Calculated properties

* thermal ALD of rhodium on the (111) surface of Rh from (methylcyclopentadienyl)(1,3-cyclohexadiene)rhodium, then O2, then H2, doses: 10 Pa for 2 s then 100 Pa for 10 s then 100 Pa for 10 s, with 5 s purges, chd: 1,3-cyclohexadiene: a mean-field microkinetic model on r2SCAN+rVV10//rev-vdW-DF2 (worse than guessing on published processes) (remark: this model missed its lab check; the model has no sink for the precursor's carbon, so any that stays limits growth; no sign that the precursor is stable; the slab's lower magnetic state isn't used) top of the ALD temperature window over a 50 to 400 °C sweep 400 °C
* thermal ALD of Pt on Pt(111) from Pt(MeCp)(CH3)3, then O3, then H2, doses: 10 Pa for 2 s then 100 Pa for 10 s then 100 Pa for 10 s, with 5 s purges: a mean-field microkinetic model on r2SCAN+rVV10//rev-vdW-DF2 (worse than guessing on published processes) (remark: this model missed its lab check; the model has no sink for the precursor's carbon, so any that stays limits growth; no sign that the precursor is stable) top of the ALD temperature window over a 50 to 400 °C sweep 400 °C
* TiF4/purge/Si2H6/purge sequence for thermal ALD of TiSi2 on Si-terminated C49-TiSi2(021) (cell with a < c < b), doses: 10 Pa for 2 s then 100 Pa for 10 s, with 5 s purges: a mean-field microkinetic model on r2SCAN+rVV10//rev-vdW-DF2 (worse than guessing on published processes) (remark: this model missed its lab check; some by-products' volatility is assumed; a dose's limit may be the assumed depth at some temperatures; near this end, the outcome rests on a by-product's vapour pressure, which is very unsure) top of the ALD temperature window over a 50 to 400 °C sweep 400 °C
* Ni(Me-amd)2/HCOOH thermal ALD of Ni on Ni(111), doses: 10 Pa for 2 s then 100 Pa for 10 s, with 5 s purges, Me-amd: N,N'-dimethylacetamidinate: a mean-field microkinetic model on rev-vdW-DF2 (worse than guessing on published processes) (remark: this model missed its lab check; may miss an oxide, with no Hubbard U; the model has no sink for the precursor's carbon, so any that stays limits growth; no sign that the precursor is stable; the precursor may go on decomposing, so the real window may end far lower; the film may be impure) top of the ALD temperature window over a 50 to 400 °C sweep 400 °C
* thermal ALD of iridium on the Ir(100) surface by sequential exposure to dicarbonyl(cyclopentadienyl)iridium(I) and O3, doses: 10 Pa for 2 s then 100 Pa for 10 s, with 5 s purges: a mean-field microkinetic model on rev-vdW-DF2 (worse than guessing on published processes) (remark: this model missed its lab check; the precursor already loosens a ligand as it lands; the model has no sink for the precursor's carbon, so any that stays limits growth; no sign that the precursor is stable; rests on which adsorbates are assumed to crowd each other; the precursor may go on decomposing, so the real window may end far lower; the film may be impure; near this end, the outcome rests on a by-product's vapour pressure, which is very unsure; near this end, etching may be this functional's error) top of the ALD temperature window over a 50 to 400 °C sweep 375 °C